DFT results

formula & space group & theory & result \\
\hline
brownmillerite-type Sr$_2$MnGaO$_5$ & - & r2SCAN+U & nearest neighbours (Ga–O) 1.84 Å; nearest neighbours (Mn–O) 1.92 Å; nearest neighbours (Sr–O) 2.45 Å \\
Y$_6$SnTe$_3$S$_2$ & C2/m & r2SCAN+rVV10 & nearest neighbours (Y–S) 2.80 Å; nearest neighbours (Y–Sn) 2.93 Å; nearest neighbours (Y–Te) 3.05 Å \\
Rh$_5$Pd$_2$Pt$_5$ & C2/m & DFT-r2SCAN & nearest neighbours (Pd–Pt) 2.72 Å; nearest neighbours (Rh–Pt) 2.73 Å \\
PbY$_2$IrO$_8$ & Cmmm & DFT-r2SCAN & nearest neighbours (Ir–O) 1.87 Å; nearest neighbours (Pb–O) 2.10 Å; nearest neighbours (Y–O) 2.18 Å \\
C$_{12}$H$_{18}$FeO$_6$Sn & P-1 & r2SCAN+rVV10 & nearest neighbours (H–C) 1.09 Å; nearest neighbours (C–O) 1.15 Å; nearest neighbours (Fe–C) 1.75 Å; nearest neighbours (Sn–O) 1.96 Å \\
RbCuAsCl$_6$ & C2 & r2SCAN+U+rVV10 & nearest neighbours (Cu–Cl) 2.24 Å; nearest neighbours (As–Cl) 2.32 Å; nearest neighbours (Rb–Cl) 3.21 Å \\
CsKO & R3m & r2SCAN+rVV10 & nearest neighbours (K–O) 2.63 Å; nearest neighbours (Cs–O) 2.85 Å \\
Sb(SeO$_3$)F & P2$_1$/m & r2SCAN+rVV10 & nearest neighbours (Se–O) 1.70 Å; nearest neighbours (Sb–F) 1.97 Å \\
Ca2Co3Ge5 & C2/c & DFT-r2SCAN & nearest neighbours (Co–Ge) 2.33 Å; nearest neighbours (Ca–Ge) 2.93 Å \\
Pd$_2$AgZn$_9$ & P4/mmm & DFT-r2SCAN & nearest neighbours (Pd–Zn) 2.68 Å; nearest neighbours (Zn–Zn) 2.68 Å; nearest neighbours (Ag–Zn) 2.74 Å \\
Pd$_3$Ag$_2$ & R-3m & DFT-r2SCAN & nearest neighbours (Pd–Pd) 2.77 Å; nearest neighbours (Ag–Ag) 2.81 Å \\
BaMg4Zn9 & I4/mcm & DFT-r2SCAN & nearest neighbours (Zn–Zn) 2.55 Å; nearest neighbours (Mg–Zn) 2.70 Å; nearest neighbours (Ba–Mg) 3.64 Å \\
Ni4B2S6O25 & P-3 & r2SCAN+U & nearest neighbours (B–O) 1.35 Å; nearest neighbours (S–O) 1.45 Å; nearest neighbours (Ni–O) 2.00 Å \\
Ta$_2$TeO$_8$ & C2/m & DFT-r2SCAN & nearest neighbours (Ta–O) 1.85 Å; nearest neighbours (Te–O) 1.89 Å \\
K$_3$Fe$_2$Cl$_9$ & P-3m1 & r2SCAN+U+rVV10 & nearest neighbours (Fe–Cl) 2.28 Å; nearest neighbours (K–Cl) 3.40 Å \\
Li$_3$OsO$_4$ & P2/c & DFT-r2SCAN & nearest neighbours (Os–O) 1.90 Å; nearest neighbours (Li–O) 2.03 Å \\